Computed values

GeH3Cl [Cmc21], +1% biaxial strain in the (001) plane / r2SCAN+D3(BJ) / energy relative to the unstrained cell: 0.121 meV/atom / mean in-plane stress, positive in tension: 0.126 GPa
CMn2Si2Ti2 [I4/mmm, No. 139] / HSE06 (remark: doubtful) / volume: 14.0 Å³ per atom
C6H8B2Te4 [P-1, No. 2] / HSE06+D3 / volume: 17.7 Å³ per atom
CrTe2 [Pnnm], +0.5% biaxial strain in the (001) plane / OFR2 (remark: not the ground state) / density of states within about 0.2 eV of the Fermi level: 0.508 states/eV per atom / largest spin moment on one atom: 2.572 μB
BrClFH3Si [Pnma, No. 62] / vdW-DF-cx (remark: doubtful) / hole mass (harmonic mean over directions): 3.734 m_e
Mn2SbN [P-6m2] / r²SCAN (remark: not the ground state) / formation energy: 0.09 eV per atom
BaRh3Zn2 [P6/mmm, No. 191], (0001) biaxial strain, ε = -3.6% / LDA (remark: doubtful: the average over energy may be far from the value at the Fermi level itself, and can even change the other way) / density of states within about 0.2 eV of the Fermi level: 1.121 states/eV per atom
MgHgSi2As4 [Aem2] / r²SCAN / electron effective mass: 0.12 electron masses
Cd2Mg2O5Zn [Cm, No. 8] / GGA-PBEsol / volume: 13.4 Å³ per atom
Au4Ag4Cd [I4/mmm] / GGA-PBEsol / formation energy: -0.09 eV per atom
orthorhombic-I O2Zr, (001) biaxial strain, ε = +1.6% / TASK / electron effective mass: 1.45 electron masses
ordered Ga0.5Al0.5Bi [Pmm2, No. 25], (001) biaxial strain, ε = +1.5% / GGA-PBEsol / calculated band gap: 0.00 eV